DFT results

AlAu2Mg (space group P4/mmm, tetragonal) was studied in BEEF-vdW (remark: without LO-TO splitting), where its highest zone-center phonon equals 251 cm⁻¹.

Within r2SCAN+rVV10, AlGa3P2Sb2 (space group Cmm2, orthorhombic) (uniaxially strained by +3% along [001]) is found to have a volume of 24.5 Å³ per atom.